Computed values

According to GGA-PBEsol, Ti3Se4 (P63/m) has a shear elastic modulus of 48 GPa and a Young's modulus of elasticity of 116 GPa. At the TASK level, K2Cu2TiS4 (P42/mcm) shows a calculated E$_g$^dir − E$_g$ (TASK) of 0.11 eV. At the r2SCAN+rVV10 level, Ac8Sn4O3 (P4mm) shows a mass per unit volume of 8.26 g/cm3, a cohesion energy of 5.29 eV per atom and a density of states at the Fermi energy of 0.305 per eV per atom. According to r²SCAN, rhombohedral Al$_2$MgO$_4$ (R-3, No. 148) has an orientationally averaged coefficient of linear thermal expansion α$_L$ at 300 K from fully quasiharmonic r²SCAN calculations of 1.1 ppm/K and a percentage of the positive CTE contribution offset by negative-Grüneisen modes at 300 K (r2SCAN) of 62 %. Experimentally, Al2MgO4 (cubic, Fd-3m) has a linear thermal expansion coefficient of 7.6 10⁻⁶/K (298 K). According to r2SCAN+rVV10, Y2O2Se (P-3m1) (temperature: 300) has a lattice thermal conductivity κ$_L$ in the c direction at 300 K from the phonon BTE with the r2SCAN functional of 15.14 W m⁻¹ K⁻¹. According to r2SCAN0, cubic perovskite BaSiO3 (Pm-3m) has a cell volume per atom of 10.7 Å3/atom. At the r²SCAN level, tetragonal CuBO$_2$ (I-4m2, No. 119) (temperature: 300) shows a phonon thermal conductivity κ$_{ph}$ in the direction where it is highest, from the Boltzmann equation with r2SCAN at 300 K of 119.20 W m⁻¹ K⁻¹, a mean κ$_{lat}$ at 300 K with no phonon–isotope scattering (r2SCAN phonon BTE) of 103.86 W m⁻¹ K⁻¹, a 4-phonon to total scattering rate ratio for heat-carrying modes (phonon BTE, r2SCAN, 300 K) of 12.9 %, a phonon mean free path at 50% cumulative lattice thermal conductivity at 300 K (BTE, r2SCAN) of 67.2 nm, a lattice thermal conductivity κ$_a$ at 300 K from r2SCAN BTE calculations of 119.20 W m⁻¹ K⁻¹ and a BTE-calculated b-direction phonon thermal conductivity κ$_{ph}$ at 300 K in r2SCAN of 119.20 W m⁻¹ K⁻¹. According to r2SCAN+U, CaTi2O4-type Cr$_2$MgO$_4$ has a largest atom-resolved magnetic moment of 2.38 Bohr magnetons, a volume magnetization μ$_{0M}$ of 0.00 T and a min(E$_{non}$-FM) − E$_{FM}$ of -61 meV per magnetic atom. Measurements on Cr2MgO4 (phase not stated) find an ordered moment of 2.63 μB (for Cr, 4.2 K). At the r²SCAN level, tetragonal CoNpC$_2$ (P4/nmm, No. 129) shows a largest atom-resolved magnetic moment of 2.80 Bohr magnetons, a volume magnetization μ$_{0M}$ of 0.00 T, a magnitude of the spin polarisation P at the Fermi energy of 0.00 % and a min(E$_{non}$-FM) − E$_{FM}$ of -30 meV per magnetic atom. According to r2SCAN+rVV10, CoSbS (P213) has a net spin moment of 0.00 Bohr magnetons per atom. At the r²SCAN level, a rhombohedral AlIrSi$_6$(10-17) slab (R-3m, No. 166) shows a surface energy γ of 1.41 J m⁻². According to r²SCAN, cubic AlNb$_3$Ti$_4$ (Im-3m, No. 229) has a net spin moment of 0.00 Bohr magnetons per atom. At the r2SCAN, from the Fermi surface level, tetragonal Bi$_2$Sr$_7$F$_{10}$ (I4/mmm, No. 139) shows a ⟨ħω_p⟩ of 3.42 eV. At the HSE level, orthorhombic GaNaGeO$_4$ (Pnma, No. 62) shows an E$_f$ of -1.81 eV per atom. At the r2SCAN+rVV10 level, CdZn3Sb8 (P21) (temperature: 300) shows a lattice thermal conductivity κ$_L$ in the c direction at 300 K from the phonon BTE with the r2SCAN functional of 3.76 W m⁻¹ K⁻¹. According to r²SCAN, cubic Sc$_3$GeO (Pm-3m, No. 221) has a bulk modulus B of 116 GPa. According to Meep, on r2SCAN, hexagonal Y$_5$Ge$_3$ (P6$_3$/mcm, No. 193) has an ER of the wire-grid polarizer (WGP) at 365 nm of 24.6 dB and a transmittance of the wire-grid polariser at a wavelength of 365 nm of 65 %. According to r²SCAN, monoclinic Ni$_6$Li$_{13}$Ge$_5$O$_{21}$F$_3$ (Cm, No. 8) has an E$_f$ of -2.00 eV per atom. According to r²SCAN, the (31-1) surface of Ca7(CN2)3F8 (C2/m) has a surface energy γ of 0.51 J m⁻². At the r²SCAN level, tetragonal Sc$_5$As$_4$Se (I4/m, No. 87) (spin-orbit: if heavy) shows a r2SCAN square-wire resistivity ρ (w = 8 nm, T = 300 K, any SOC correction included) of 34.6 uOhm cm. According to r2SCAN+rVV10, orthorhombic BiNa$_3$Se$_3$ (Pnma, No. 62) has a bulk modulus B of 22 GPa. According to r²SCAN, a triclinic Ti$_5$Zr$_3$Bi$_8$O$_{28}$(010) slab (P1, No. 1) has a surface energy γ of 0.81 J m⁻². At the rev-vdW-DF2 level, orthorhombic HfTe$_5$ (Cmcm, No. 63) shows a mass per unit volume of 6.78 g/cm3, a decomposition energy (negative if stable) of -4 meV per atom and a density of states at the Fermi energy of 0.07 per eV per atom. Measurements on it find a density of 6.806 g/cm³ (298 K, pycnometry). According to HSE, triclinic V$_5$Na$_3$O$_{14}$ (P-1, No. 2) has a calculated E$_g$^dir of 3.70 eV. At the r²SCAN level, hexagonal W$_2$TaNaSi$_6$N$_{12}$ (P-62m, No. 189) shows an E$_f$ of -1.15 eV per atom. According to r2SCAN+rVV10, tetragonal SnHgTl$_2$Te$_4$ (I-42m, No. 121) has an E$_f$ of -0.29 eV per atom. At the r²SCAN level, orthorhombic InCuS$_2$ (Cmmm, No. 65) shows a mass per unit volume of 4.51 g/cm3, a decomposition energy (negative if stable) of 53 meV per atom and a cohesion energy of 3.64 eV per atom. In the lab, InCuS2 (chalcopyrite, I-42d) shows a density of 4.75 g/cm³. According to r²SCAN, a monoclinic Mg$_3$Sb$_2$Se$_6$(001) slab (C2/m, No. 12) has a valence band maximum below the vacuum level of 4.70 eV. At the HSE level, triclinic Al$_2$AuRbTe$_4$ (P1, No. 1) shows a calculated E$_g$^dir of 2.75 eV. According to GGA-PBEsol, rhombohedral Sc$_3$B$_4$Se (R-3m, No. 166) has a bulk modulus B of 162 GPa. According to r²SCAN, an orthorhombic Sc$_2$TmLaO$_6$(001) slab (Pmc2$_1$, No. 26) has a surface energy γ of 1.34 J m⁻². According to Boltzmann equation in PET-MAD, on a structure that the potential relaxed and DFT didn't, monoclinic Ti$_2$Cs$_6$O$_7$ (P2$_1$/c, No. 14) (temperature: 300) has a mean relative phonon linewidth at 300 K (BTE, machine-learning potential) of 8.63 %.